An In atom (bonded to 6 O at 2.08 to 2.44 Å) (the lower in coupling of 2 such) in amorphous In-Ga oxide (In:Ga = 2:1) (defect-free, quenched sample 6) was studied in r2SCAN with semicore states (remark: such values missed their lab check, which had only other elements; a learned potential made the glass), where its ¹¹⁵In C_Q equals 264 MHz. Within DFT-HSE06, O_i in a TiN(001)/a-Ta$_2$O$_5$/TiN(001) stack with 5.2 extra O atoms/nm² (distance 8.7 Å to the electrode's outermost atomic plane, interface 1, in the a-Ta$_2$O$_5$ layer, 8.6×10¹³ cm⁻²) (remark: one site in one model; includes a wider rearrangement of the stack; a lone defect's would differ; only one void was searched; not checked against measurements) is found to have a ΔE$_f$ at the gate-electrode Fermi level, O$_2$ molecules as reference of -2.75 eV. Within DFT-r2SCAN, tetragonal (P42/nmc) HfO2 with Mg on 3.12% of the cation sites, compensating vacancies on 1.56% of the O sites and uncompensated vacancies on 1.56% of the O sites (stress-free, one quasi-random Hf31MgO62 cell) (remark: not checked against measurements; the tetragonal cell is distorted, and is tetragonal only on average; the atoms moved further after the cell was relaxed, which leaves some stress) is found to have a shortest pseudocubic lattice parameter of 5.060 Å, a pseudocubic lattice parameter b$_{pc}$, with a$_{pc}$ ≤ b$_{pc}$ ≤ c$_{pc}$ of 5.060 Å and a max(a$_{pc}$, b$_{pc}$, c$_{pc}$) of 5.180 Å. Within harmonic transition-state theory on r2SCAN+rVV10//rev-vdW-DF2, the reaction Ni(CH2CHCH2)(Cp)* → Ni(CH2CHCH2)* + (Cp)* on Ni-terminated δ-Ni2Si(100) (axes b < a < c) precovered with 1.9 CH2CHCH2 per nm² (1.05 nm² cell) (remark: the same calculation in rev-vdW-DF2 missed its lab check on clean surfaces' barriers; the layer rearranges into a higher form than its reference, and a lower one may exist; may be too fast, as any rise to the separated fragments isn't counted) is found to have a log10(reaction probability per collision from the gas) at 300 °C, site blocking by the layer ignored of 0.0. A La dopant on a Ta site in tantalum nitride (#189) (lowest-energy inequivalent site) was studied in PBEsol on r2SCAN geometries (remark: not checked against measurements; may not be converged with the cell's size), where its solution energy of La relative to bulk La and bulk Ta equals 1.75 eV. Within DFT-r2SCAN, a Zn atom (bonded to 4 O; 2.34 Å from the defect) at an O vacancy (charge +2; the missing O was bonded to 1 In and 3 Zn; nearest metals Zn at 1.9 Å, Zn at 2.3 Å, Zn at 2.4 Å, In at 2.5 Å and In at 3.3 Å) in a-In-Zn-O (cation ratio In:Zn = 2:1) (remark: not checked against measurements; a learned potential made the glass; without the cell's charged background, about 0.2 eV higher per unit of positive charge; with the core hole its sign may differ) is found to have a Zn 1s BE shift (initial state only) vs. mean Zn BE of the defect-free film of 0.37 eV and a defect-induced initial-state shift in the Zn 1s binding energy of the same atom of -0.04 eV. Within r2SCAN ΔSCF, a Se dopant on an As site in B3 aluminum arsenide (charge +1, atom: Al with 3 As at 2.44 Å and 1 Se at 2.55 Å, 2.6 Å from the defect) (remark: such values missed their lab check, which had only other elements; one k-point can split like atoms by about 0.3 eV) is found to have an Al 2p BE shift vs. pristine crystal of 0.78 eV, an initial-state term of ΔE$_B$(Al 2p) (defective minus perfect crystal) of 0.74 eV and a ΔE$_B$(Al 2p) due to final-state effects (vs. the pristine host) of 0.04 eV. Within LAK with a full core hole on r2SCAN geometries, an O atom (neighbours Zn at 1.95 Å (which has 4 O), Zn at 1.99 Å (4 O), Zn at 2.08 Å (4 O), In at 2.27 Å (6 O)) in amorphous 2:1:3 indium-gallium-zinc oxide (defect-free, melt-quenched sample 1, broadened by 1 eV, energy scale aligned to the experimental peak of ZnO) (remark: such values missed their lab check; a learned potential made the glass) is found to have a leading-edge position of the O K-edge XAS at σ$_{abs}$ = 0.25 Mb of 531.61 eV, a normalized first moment of the O K-edge XAS spectrum over 528–548 eV of 538.35 eV, a position of the 1st of 3 absorption peaks at the O K edge of 533.2 eV, an O K-edge absorption peak energy (2nd of 3 peaks) of 534.9 eV and a hν at O K-edge XAS peak 3 of 3 of 539.9 eV. Within DFT-r2SCAN, Fd-3m Ge with [Zn_Ge] = 1.4×10²¹ cm⁻³ (3.12% of lattice sites) (periodically repeated neutral dopants, lattice constants fixed at the undoped r2SCAN values, no SOC, L-point conduction band edge) (remark: not checked against measurements; the Fermi level is uncertain) is found to have an E$_V$ − E$_F$ of 0.783 eV and a conduction band edge energy measured from the Fermi level of 1.087 eV. Within LAK on r2SCAN geometries, an O atom (bonded to 1 In and 3 Zn; 2.75 Å from the defect) at an O vacancy holding one H (charge +1; as H on metal; the missing O was bonded to 1 In and 3 Zn; nearest metals Zn at 1.8 Å, Zn at 1.8 Å, Zn at 2.0 Å, In at 2.4 Å and Ga at 3.6 Å) in amorphous 1:1:4 indium-gallium-zinc oxide (remark: such values missed their lab check; a learned potential made the glass) is found to have an oxygen-17 quadrupolar coupling C_Q of 3.71 MHz. Within rev-vdW-DF2, Ir(Me-amd)(CO)2 adsorbed on Ir(111) precovered with 6.2 CN per nm² (1.61 nm² cell, Me-amd: N,N'-dimethylacetamidinate) (remark: the layer rearranges into a higher form than its reference, and a lower one may exist; the search may have missed a lower arrangement of the layer) is found to have an intramolecular Ir–N bond length of the adsorbed species of 2.07 Å, a maximum C-N bond length within the adsorbate of 1.45 Å, a d(C–C) in the adsorbate of 1.48 Å, a maximum Ir-C bond length within the adsorbate of 1.93 Å and an intramolecular C–O bond length of the adsorbed species of 1.14 Å. Within r2SCAN molecular dynamics, one impact of a neutral 25 eV F atom on bare monoclinic HfO2(-111) (incident along the normal, aimed at a point 0.1 Å from the highest Hf atom, on a line that passes 1.69 Å from O at the top and 0.10 Å from Hf 0.9 Å below the top, slab at 0 K, depths below the host's highest atom, negative above it) (remark: the pseudopotentials make the closest collision's repulsion too high; the total energy wasn't well conserved; one trajectory, not a mean) is found to have a potential energy change ΔV at 0.6 fs along the trajectory of -0.18 eV, a potential energy change ΔV at 4.5 fs along the trajectory of -0.34 eV, a potential energy change ΔV at 8.4 fs along the trajectory of -0.85 eV, a potential energy change ΔV at 12.3 fs along the trajectory of -1.62 eV, a potential energy change ΔV at 16.2 fs along the trajectory of 6.53 eV and a potential energy change ΔV at 23.9 fs along the trajectory of -0.77 eV. Within LAK on r2SCAN geometries, an O atom (bonded to 2 Ga and 1 Zn at 1.85 to 1.95 Å) in amorphous Ga-Zn oxide (Ga:Zn = 5:1) (defect-free, quenched sample 6) (remark: such values missed their lab check; a learned potential made the glass) is found to have an oxygen-17 quadrupolar coupling C_Q of 5.34 MHz. niobium carbide (#225) (stretched along [110], otherwise unconstrained) was studied in DFT-r2SCAN, where its d(Nb–C) of the most stretched bond at tensile strain ε = 0% equals 2.241 Å, its d(Nb–C) of the most stretched bond at tensile strain ε = 1% equals 2.248 Å, its d(Nb–C) of the most stretched bond at tensile strain ε = 2.5% equals 2.260 Å, its d(Nb–C) of the most stretched bond at tensile strain ε = 5% equals 2.281 Å and its d(Nb–C) of the most stretched bond at tensile strain ε = 7.5% equals 2.302 Å. interstitial H in amorphous In-Ga-Sn-Zn oxide (In:Ga:Sn:Zn = 2:1:1:2) (charge -1, with H bonded to In at 1.75 Å, Zn at 1.77 Å, Sn at 2.24 Å, and 2.31 Å from the nearest O) was studied in DFT-r2SCAN (remark: a learned potential made the glass; this method's wavenumbers just missed their lab check), where its frequency of the highest harmonic H mode equals 1782 cm⁻¹ and its Bader charge of H equals -0.42 e. Within DFT-r2SCAN, a Ga atom (bonded to 5 O; 2.43 Å from the defect) at an O vacancy (charge 0; the missing O was bonded to 3 In and 1 Ga; nearest metals In at 1.7 Å, In at 2.0 Å, Ga at 2.4 Å, In at 2.7 Å and In at 3.6 Å) in a-In-Ga-O (cation ratio In:Ga = 3:1) (remark: not checked against measurements; a learned potential made the glass; with the core hole its sign may differ) is found to have a Ga 1s BE shift (initial state only) vs. mean Ga BE of the defect-free film of 0.44 eV and a defect-induced initial-state shift in the Ga 1s binding energy of the same atom of 0.31 eV. Interstitial H in tetragonal SrTiO3 (I4/mcm) (charge +1, C1 but nearly C2v symmetry, local vibrational mode: the highest of 2, mainly a stretch of O-H) was studied in DFT-r2SCAN (remark: the perfect host has unstable modes in r2SCAN), where its harmonic vibrational frequency equals 3611 cm⁻¹, its harmonic vibrational frequency of the deuterated defect (H → D) equals 2626 cm⁻¹ and its harmonic wavenumber after ¹⁶O → ¹⁸O isotopic substitution of one oxygen atom 0.97 Å from the defect's hydrogen equals 3600 cm⁻¹. antipolar orthorhombic (Pbca) HfO2 with La on 6.25% of the cation sites and compensating vacancies on 1.56% of the O sites (clamped to the polar phase's (111) plane at +3% biaxial strain, in its own lowest orientation, one quasi-random Hf30La2O63 cell) was studied in DFT-PBEsol (remark: not checked against measurements), where its shortest pseudocubic lattice parameter equals 5.116 Å, its pseudocubic lattice parameter b$_{pc}$, with a$_{pc}$ ≤ b$_{pc}$ ≤ c$_{pc}$ equals 5.127 Å and its max(a$_{pc}$, b$_{pc}$, c$_{pc}$) equals 5.300 Å. the reaction Pt(CH$_2$CHCH$_2$)$_2$* + O* → Pt(CH$_2$CHCH$_2$)(CH$_2$CHCH)* + OH* on the Pt(111) surface was studied in harmonic transition-state theory on RPBE//rev-vdW-DF2, where its lg(k$_f$/s⁻¹) at 200 °C, site-normalised, unit coverages equals 2.0, its lg(k$_f$/s⁻¹) at 300 °C, site-normalised, unit coverages equals 4.1, its lg(k$_f$/s⁻¹) at 400 °C, site-normalised, unit coverages equals 5.6 and its log10 of the site-normalized backward rate constant in s⁻¹ at unit coverages, 300 °C equals 3.4. one Rh adatom at the A step of Ag(111), the step with a square microfacet was studied in transition-state theory on r2SCAN+rVV10 (remark: this method missed its lab check on barriers; the adatom is metastable, as it's lower once it enters or rearranges the surface; only a scale, as the barrier is under 3 kT), where its terrace diffusion hop rate per path at 100 °C equals 9.8e+10 s⁻¹, its terrace diffusion hop rate per path at 250 °C equals 2.1e+11 s⁻¹ and its terrace diffusion hop rate per path at 400 °C equals 3.1e+11 s⁻¹. Co_5 on clean IrO$_2$(110) (minimum-energy configuration found, non-reacted with the surface) was studied in RPBE (remark: the same calculation in r2SCAN+rVV10 missed its lab check; rests on an intact structure that is metastable against reacting with the surface; the thin slab distorts), where its ΔE of fission into supported clusters of size 3 and 2 equals 1.03 eV. Within r2SCAN ΔSCF, a random atom in a-Ga-Zn-O (cation ratio Ga:Zn = 2:1) (non-defective) (remark: not checked against measurements; a learned potential made the glass) is found to have a site-averaged Ga 2p CLS (16 sites, site BE minus mean Ga BE in the defect-free film) of -0.05 eV, a Ga 2p core-level binding energy shift relative to the Ga average in the defect-free film (minimum over 16 sites) of -0.49 eV, a Ga 2p core-level binding energy shift relative to the Ga average in the defect-free film (maximum over 16 sites) of 0.30 eV, a 1σ of the Ga 2p CLS (N = 16 sites) of 0.22 eV, a site-averaged O 1s CLS (64 sites, site BE minus mean O BE in the defect-free film) of 0.04 eV and an O 1s core-level binding energy shift relative to the O average in the defect-free film (minimum over 64 sites) of -1.05 eV. Within DFT-r2SCAN, Si-doped AlAs (F-43m, 3.4×10²⁰ cm⁻³, 1.56% of Al sites substituted) (regularly spaced neutral dopants, constrained to the pristine r2SCAN cell) (remark: not checked against measurements) is found to have a SOC-induced change in E$_F$ − E$_{CBM}$ (undoped host, rigid-band approximation, same electron concentration) of 0.000 eV. O atoms randomly occupying interstitial sites in vanadium disilicide (#180) (3.2 per 100 host sites, ferromagnetic initial configuration) was studied in r2SCAN on PBEsol geometries (remark: the interstitials may not be on their most stable site; this functional tends to overestimate metals' moments), where its N(E$_F$) equals 0.48 states/(eV atom).